Simulation summary

When the initial uptake of tetrakis(ethylmethylamido)hafnium with no inhibitor on bare Cu(111) versus amorphous Si2N2O with 1.7 NH2, 3.4 OH and 3.4 NH per nm² (precursor at 10 Pa) is calculated with transition-state theory on optB88-vdW//r²SCAN+rVV10 (no better than guessing on published processes) (remark: r2SCAN+rVV10 missed its lab check on sticking probabilities; first steps on ideal surfaces, not a film's selectivity; one patch of a glass that a learned potential made; the slab has a lower form; this approach missed its lab check on selectivity; uptake on Cu(111) may be too high; uptake on Si2N2O may be too high), the log10 of the ratio of the uptake rate on Cu(111) to that on Si$_2$N$_2$O at 150 °C is 0.0, the log10 of the ratio of the uptake rate on Cu(111) to that on Si$_2$N$_2$O at 250 °C is 0.0 and the log10 of the ratio of the uptake rate on Cu(111) to that on Si$_2$N$_2$O at 350 °C is -0.3.